Formula  Space group  Method  Remark  net magnetization [μB/atom]
orthorhombic BaBiK  Pnma  optB88-vdW  -  0.00
WReSi2  P-6m2  r²SCAN  -  0.00
orthorhombic O₁₃Pb₄Sn₂Ta₂  C222₁  r²SCAN  -  0.00
rhombohedral NdSSbTh  R3m  r²SCAN  4f moments left out  0.00
trigonal AlCOSc  P3m1  r2SCAN+rVV10  -  0.00
orthorhombic Ba₇Bi₂Pt₂  Imm2  r2SCAN+rVV10  -  0.00
CaIn2N2  R-3m  r2SCAN+rVV10  -  0.00
rhombohedral Au₃Cs₂  R3̄m  r2SCAN+rVV10  -  0.00
La6YCd  P4mm  r²SCAN  -  0.00
Nb6V3O11  P-3m1  r2SCAN+U  -  0.00
Sr2Ir2O7  Fd-3m  r²SCAN  -  0.09
InGeSbTe4  Pnma  r²SCAN  -  0.00